Q: What does GGA-PBEsol give for Sr10MgCd (space group I4/mmm)?
A: The mass density is 3.068 g/cm^3, the mean nearest-neighbour distance is 3.836 Å, the lattice constant a is 5.887 Å, the lattice parameter c is 31.64 Å and the average first-shell bond length around the Sr site is 4.088 Å.

Task: estimate the HSE result for Zn3CdAl2P2N8 (space group P1).
Answer: mass density 5.152 g/cm^3, mean nearest-neighbour distance 1.781 Å, lattice constant a 5.119 Å, b-axis lattice constant 5.569 Å, lattice parameter c 6.067 Å and mean distance d_avg of the 4 nearest atoms from the Al site 1.901 Å

Task: estimate the r²SCAN result for Hg4As5P3 (space group P1).
Answer: mass density 6.784 g/cm^3, mean nearest-neighbour distance 2.405 Å, lattice constant a 5.412 Å, b-axis lattice constant 5.625 Å, lattice parameter c 10.21 Å and mean separation ⟨d⟩ between phosphorus and its 2 closest neighbors 2.326 Å

Q: What does r²SCAN give for CuAgGaAlO4 (space group I-4)?
A: The mass density is 5.662 g/cm^3, the mean nearest-neighbour distance is 1.896 Å, the lattice constant a is 4.849 Å, the lattice parameter c is 8.286 Å, the mean separation ⟨d⟩ between silver and its 4 closest neighbors is 2.331 Å and the mean separation ⟨d⟩ between copper and its 4 closest neighbors is 2.160 Å.

Q: What does r²SCAN give for MgCu2SnOSe3 (space group Cm)?
A: The mass density is 5.281 g/cm^3, the mean nearest-neighbour distance is 2.184 Å, the lattice constant a is 7.828 Å, the b-axis lattice constant is 7.841 Å, the lattice parameter c is 6.608 Å and the conventional unit-cell parameter β is 125.8 deg.

Q: What does r²SCAN give for Sr2RuH6 (space group Fm-3m) ((001)-plane biaxial strain: +2%)?
A: The mass density is 4.156 g/cm^3, the mean nearest-neighbour distance is 1.939 Å, the d_min(Ru–first shell) is 1.718 Å, the maximum first-shell Ru–neighbour separation r_max is 1.719 Å and the strain perpendicular to the (001) plane is -0.854 %.
Measurements on unstrained Sr2RuH6 (fluorite-type metal lattice, Fm-3m) find a density of 4.25 g/cm³.

Task: estimate the GGA-PBEsol result for CsK3GaI5 (space group P1).
Answer: mass density 3.597 g/cm^3, mean nearest-neighbour distance 3.329 Å, lattice constant a 7.164 Å, b-axis lattice constant 8.580 Å, lattice parameter c 8.587 Å and mean separation ⟨d⟩ between potassium and its 6 closest neighbors 3.539 Å

Task: estimate the r²SCAN result for Hg4SeTe3 (space group R3m).
Answer: mass density 7.721 g/cm^3, mean nearest-neighbour distance 2.781 Å, lattice constant a 4.584 Å, lattice parameter c 44.83 Å and mean distance d_avg of the 4 nearest atoms from the Hg site 2.806 Å

Task: estimate the r²SCAN result for Nb2C (space group P42/mnm).
Answer: mass density 7.678 g/cm^3, mean nearest-neighbour distance 2.154 Å, lattice constant a 5.159 Å, lattice parameter c 3.215 Å and mean distance d_avg of the 3 nearest atoms from the Nb site 2.181 Å
As measured, Nb2C (phase not stated) has a density of 7.8 g/cm³.

Task: estimate the HSE result for K2Li4BiAs (space group Pmm2).
Answer: mass density 3.092 g/cm^3, mean nearest-neighbour distance 2.812 Å, lattice constant a 4.639 Å, b-axis lattice constant 6.914 Å, lattice parameter c 6.527 Å and mean separation ⟨d⟩ between bismuth and its 6 closest neighbors 2.822 Å

Task: estimate the r²SCAN result for Li2MgGa (space group Fm-3m).
Answer: mass density 2.736 g/cm^3, mean nearest-neighbour distance 2.771 Å, lattice constant a 6.398 Å and mean distance d_avg of the 8 nearest atoms from the Ga site 2.771 Å

Task: estimate the r²SCAN result for MgPb2SSe2 (space group P3m1).
Answer: mass density 6.840 g/cm^3, mean nearest-neighbour distance 2.885 Å, lattice constant a 4.123 Å, lattice parameter c 10.37 Å and mean distance d_avg of the 6 nearest atoms from the Pb site 3.038 Å

Task: estimate the GGA-PBEsol result for NiCN2 (space group P-6m2).
Answer: mass density 4.424 g/cm^3, mean nearest-neighbour distance 1.440 Å, lattice constant a 3.052 Å, lattice parameter c 9.184 Å and mean distance d_avg of the 6 nearest atoms from the Ni site 2.056 Å

Q: What does r²SCAN give for HgCd3Te4 (space group Pmm2)?
A: The mass density is 6.161 g/cm^3, the mean nearest-neighbour distance is 2.840 Å, the lattice constant a is 4.648 Å, the b-axis lattice constant is 9.284 Å, the lattice parameter c is 6.548 Å and the mean distance d_avg of the 4 nearest atoms from the Hg site is 2.848 Å.

Q: What does r²SCAN give for CdHg2In3Sb3Te3 (space group Cm)?
A: The mass density is 6.284 g/cm^3, the mean nearest-neighbour distance is 2.802 Å, the lattice constant a is 8.033 Å, the b-axis lattice constant is 13.91 Å, the lattice parameter c is 8.052 Å and the conventional unit-cell parameter β is 109.4 deg.

Task: estimate the r2SCAN+D3(BJ) result for SbAsSe3 (space group C2/m).
Answer: mass density 5.537 g/cm^3, mean nearest-neighbour distance 2.584 Å, lattice constant a 13.70 Å, b-axis lattice constant 3.869 Å, lattice parameter c 9.894 Å and conventional unit-cell parameter β 97.30 deg